{"compound": "Ti3Fe", "space_group": "Pm-3n", "method": "r2SCAN-L", "average DOS within approximately ±0.4 eV of the Fermi level [states/eV per atom]": 1.688}
{"compound": "TiMoSeTe3", "space_group": "P3m1", "system": "neutral V_Ti defect (site 2 of 2), calculated in a cell of 36 atoms", "method": "rev-vdW-DF2", "average DOS within approximately ±0.4 eV of the Fermi level [states/eV per atom]": 0.513}